DFT results

Ga5AlN6 (No. 8), point defect Cu(i)^0, 36-atom cell, from the pure elements / PBE+D4 (remark: doubtful: it includes the strain energy of another functional's geometry) / ΔEf: 5.5 eV
InGa2N3 (No. 156), point defect V(N)^0 (site 3 of 6), 36-atom cell, from the pure elements / DFT (PBEsol) / ΔEf: 1.4 eV
In2GaAl2Sb5 (No. 8), point defect In(Al)^0 (site 1 of 2), 30-atom cell, from the pure elements / DFT (PBE) (remark: doubtful) / ΔEf: 0.1 eV
Sc2Ge2Te5 (P-3m1), neutral Sc-on-Ge antisite, 36-atom cell, from the pure elements / PET-OMat-S (machine-learned potential) (remark: doubtful: it includes the strain energy of another functional's geometry) / ΔEf: -2.2 eV
GaAlAsBi (No. 160), point defect Ga(As)^0, 28-atom cell, from the pure elements / DFT-LDA / ΔEf: 1.1 eV
Al5InN6 (No. 10), point defect V(N)^0 (site 3 of 4), 24-atom cell, from the pure elements / LAK (remark: doubtful: it includes the strain energy of another functional's geometry) / ΔEf: 4.7 eV
Rb2Mg2SbBi (P4mm), neutral Bi vacancy, 24-atom cell, from the pure elements / RPBE (remark: doubtful: it includes the strain energy of another functional's geometry) / ΔEf: 2.6 eV
ordered Hf0.5Ti0.5O2 (No. 7), point defect V(Ti)^0, 24-atom cell, from the pure elements / DFT (PBEsol) / ΔEf: 15.5 eV